Formula	System	Method	EA [eV]
Cu2SnCl6	sheet	HSE06	4.54